Simulation summary

Compound	Space group	Theory	Result
CaNbRu2	P4/mmm	r²SCAN	mean Bader charge (Ca) 1.22 e; mean Bader charge (Nb) 1.25 e; mean Bader charge (Ru) -1.24 e
YbNiGe	Pnma	r²SCAN	mean Bader charge (Yb) 1.38 e; mean Bader charge (Ni) -0.60 e; mean Bader charge (Ge) -0.79 e
LiNb8O10	I41/amd	r²SCAN	mean Bader charge (Li) 0.91 e; mean Bader charge (Nb) 1.49 e; mean Bader charge (O) -1.29 e
CrTiO3(OH)	Pmc21	r2SCAN+U	mean Bader charge (Cr) 1.92 e; mean Bader charge (Ti) 2.37 e; mean Bader charge (O) -1.23 e; mean Bader charge (H) 0.63 e